Simulation summary

monoclinic CdHgBi₂As₂ (cadmium mercury bismuth arsenide) [Pm]
functional: DFT-r2SCAN
remark: doubtful: this method may have relaxed the cell to another structure than the given one
lowest ω_opt(Γ) (< 0 if imaginary): 37.06 cm^-1

ZrSeTe [C2/m], +1.6% uniaxial strain along [100]
functional: rVV10
lowest ω_opt(Γ) (< 0 if imaginary): 61.77 cm^-1

orthorhombic W₂Mo intermetallic [Cmcm]
functional: DFT-PBEsol
lowest ω_opt(Γ) (< 0 if imaginary): 120.7 cm^-1

tetragonal Ba₂PtH₄ (barium platinum hydride) [I4/mmm]
functional: PET-OMat-S (machine-learned potential)
lowest ω_opt(Γ) (< 0 if imaginary): 51.12 cm^-1